compound & symmetry & case & theory & result \\
\hline
Zr3PbO8 & I-42m & - & r²SCAN & crystallographic density Dx 7.18 g/cm^3; E_compound − E_competing phases 45 meV per atom; atomisation energy per atom 6.55 eV per atom \\
HfWC2 & P63/mmc & dilute Cu solute & r²SCAN & Cu solution enthalpy 3.27 eV; solution energy of Cu at the solubility limit 3.27 eV; Cu solute misfit volume ΔV 9.6 Å3; change in heat of solution ΔH_sol on going from the elemental reference to saturation 0.00 eV \\
C40 NbSi2 & P6222 & slab: large & RPBE & E_ads(H) from RPBE -0.20 eV \\
Laves phase Cu3Mg2Si(11-22) surface & - & - & r²SCAN & electron work function 4.21 eV \\
MoSiO5 & P4/n & - & r²SCAN+U+rVV10 & computed band gap 2.90 eV \\
BiAu3Pt2Pd4(113) surface & P4mm & - & r²SCAN+rVV10 & surface energy per unit area 1.57 J/m^2 \\
CsSb2O8P & C2/m & - & r²SCAN & r2SCAN high-frequency relative permittivity 2.87 \\
Nb2Mg3O8 & Cmce & - & r²SCAN & computed minimum direct band gap 5.06 eV \\